HSE06 predicts that K2TeO4 (dipotassium tellurate) (I4/mmm, #139) has a conduction-band effective mass of 0.62 mₑ.